DFT results

ScCu2N2Cl [P-6m2], neutral Cl vacancy, 24-atom cell, from the pure elements; LDA (remark: doubtful: it includes the strain energy of another functional's geometry); formation energy: 1.5 eV
MgZnO2 [R-3m, rhombohedral], neutral vacancy on the oxygen sublattice (VO), 28-atom cell, from the pure elements; AM05 (remark: doubtful: it includes the strain energy of another functional's geometry); formation energy: 5.4 eV
inverse Heusler Mn2RuSi [F-43m], (110) surface, 4.1 Å film; LDA (remark: doubtful: it includes the strain energy of another functional's geometry); surface formation energy: 3.4 J/m²
Co2TiSnO6 [R3]; PBEsol; formation energy per atom: -1.6 eV per atom